Calculated properties

At the r2SCAN level, PdCuZn<sub>3</sub> (Pnma, No. 62) shows a theoretical E<sub>gap</sub> of 0.00 eV.

At the r2SCAN level, Ba3Sr(C2O4)4 (P1) shows a band gap pressure coefficient of 0.0 meV/GPa, a theoretical volumetric deformation potential of the energy gap of 0.00 eV and a bulk modulus (K) of 42.4 GPa.